DFT results

compound; symmetry; system; theory; result
2H-aluminium nitride; -; carbon incorporated on the nitrogen sublattice; HSE; "total spin moment for q = +1 2 μ_B; total spin moment for q = 0 1 μ_B; total spin moment for q = -1 0 μ_B"
Ag2GeTe3; Cc; (11-1) slab, top layer Te, then Te and AgGe, from the bulk band edges; r2SCAN+rVV10; CBM depth below vacuum 4.72 eV
MoSi; P4/nmm; (110) surface, ending in MoSi over MoSi; r²SCAN; work function φ 4.50 eV
TiIrPtAl; I-4m2; (001) surface, ending in half a plane of TiAl over IrPt; r²SCAN; "Δz of surface Ti (positive away from the slab center) -0.40 angstrom; Δz of surface Al (positive away from the slab center) -0.36 angstrom"
anatase titanium(IV) oxide; I41/amd; -; r²SCAN; minimum titanium–oxygen bond distance d_min 1.93 angstrom
Al2La4O9; P21/c; lanthanum-on-aluminum antisite defect, site 4e at 0.15 0.19 0.62, in the growth that favours it most; r2SCAN with HSE06 band edges; E_form at the VBM (q = -4) 23.76 eV
rhombohedral samarium oxide fluoride; -; zirconium incorporated on the samarium sublattice; r2SCAN with HSE06 band edges; FWHM at 300 K of the luminescence from hole capture by a centre of charge 0 0.69 eV
YIrSi3; I4mm; (101) surface, ending in half a plane of Y over Si; r²SCAN; work function φ 3.44 eV